Calculated properties

Formula; Space group; System; Functional; Remark; Result
β-Ga2O3; C2/m; Na on Ga's site, on the 4i site with 6 O neighbours at a mean 1.99 Å; r2SCAN; -; "unpaired electrons (charge 0) 0.0; unpaired electrons (charge -1) 1; unpaired electrons (charge -2) 0.0"
aqueous cleavage of the Si-O bond of Si(OSiH3)2(CH3)-OSiH3 (a cluster model of a low-k organosilicate) by water (helped by H2PO4⁻); -; 3 further explicit waters, etchant at 1 mol/L, associative path; PBE0-D3(BJ)/SMD//B3LYP-D4; "this method missed its lab check; the change with temperature is unreliable"; "log10 of the Eyring rate per bond in s⁻¹ (80 °C, 1 mol/L of etchant) -1.3; log10 of the Eyring rate per bond in s⁻¹ (160 °C, 1 mol/L of etchant) -0.5"
Na_i in Si-rich a-SiN:H with 13 at.% H; -; Fermi level at mid-gap; DD-PBE0 on r²SCAN geometries; "not checked against measurements; the glass is a bond-switching model"; most stable charge state 1 e
fluorosilicate glass (SiOF) with 7% F (modelled as Si36F8O68); -; reaction Si-O + NH3 → Si-NH2 + H-O of one molecule with one Si-O bond, at one 1.61 Å bond picked for a low transition state, with the attacked Si bonded to 1 F and 3 O, and the leaving O to 2 Si at an angle of 135° to the bond; r²SCAN+rVV10; "this method missed its lab check on reaction energies; the glass is a bond-switching model"; "free energy of reaction (each gas at 1 bar, 25 °C) 0.64 eV; free energy of reaction (each gas at 1 bar, 400 °C) 1.21 eV; free energy of reaction (each gas at 1 bar, 900 °C) 1.91 eV"